Simulation summary

We ran DFT-PBEsol on Heusler Co2MnGa [Fm-3m] ((001) plane strained biaxially by +3.6%, remaining dimensions unchanged) and found that its mean nearest-neighbor separation is 2.499 Å, its minimum distance from Mn to its nearest neighbors is 2.499 Å and its longest center-to-vertex distance in the Mn coordination polyhedron is 2.499 Å.

We ran DFT-PBEsol on Lu4SiSe3 [I4/mmm] (keeping the Y4SiSe3 lattice) and found that its mean nearest-neighbor separation is 2.809 Å and its mean distance d_avg of the 6 nearest atoms from the Lu site is 2.859 Å.

We ran DFT-r2SCAN on tetragonal tungsten bronze K2LaNb5O15 [P4/mbm] ((001) plane strained biaxially by -3.6%, remaining dimensions unchanged) and found that its mean nearest-neighbor separation is 2.019 Å, its minimum distance from O to its nearest neighbors is 1.871 Å and its longest center-to-vertex distance in the O coordination polyhedron is 1.981 Å.

We ran r2SCAN+rVV10 on TaCoSe5 [Cmcm] (uniaxial strain ∥ [100]: +2.25%, transverse dimensions constant) and found that its mean nearest-neighbor separation is 2.427 Å, its minimum distance from Se to its nearest neighbors is 2.353 Å and its longest center-to-vertex distance in the Se coordination polyhedron is 2.658 Å.

We ran DFT-r2SCAN on Ca4AgTiN2 [Amm2] (on the lattice of Ca4AgSnN2) and found that its mean nearest-neighbor separation is 2.468 Å and its mean distance d_avg of the 2 nearest atoms from the Ti site is 2.726 Å.

We ran DFT-r2SCAN on ScSe2 [Pmmn] (remark: doubtful: the cell's symmetry or starting geometry may have kept it from a lower structure) and found that its mean nearest-neighbor separation is 2.791 Å, its lattice parameter along the a axis is 3.937 Å and its cell parameter along the b axis is 3.940 Å.

When Mn2SbBi [R-3m] (keeping the Sc2SbBi lattice) is calculated with DFT-r2SCAN, the mean nearest-neighbor separation is 2.943 Å and the mean distance d_avg of the 6 nearest atoms from the Mn site is 2.974 Å.

When RuNi5 [Amm2] ((010) plane strained biaxially by +3.6%, remaining dimensions unchanged) is calculated with DFT-PBEsol, the mean nearest-neighbor separation is 2.501 Å, the minimum distance from Ni to its nearest neighbors is 2.501 Å and the longest center-to-vertex distance in the Ni coordination polyhedron is 2.626 Å.